First-principles data

Y₂ScInN₄ [R3̄m] (superlattice period 1 + 1) was studied in DFT-LDA, where its mean atomic volume equals 12.7 Å³/atom.
Mo₆IrPt [Pm3̄] (superlattice period 1 + 1) was studied in PET-MAD-S 1.6 (machine-learned potential), where its mean atomic volume equals 15.4 Å³/atom.
Experimentally, MgTe (phase not stated) has a formation enthalpy of -209.3 kJ/mol (298.15 K). Within GGA-PBE, B1 MgTe is found to have a formation energy per atom of -0.81 eV atom⁻¹.
Within rSCAN, TiWCo₄Al₂ [P4/mmm] (superlattice period 2 + 2) is found to have a magnetic moment of 0.50 μ_B/atom.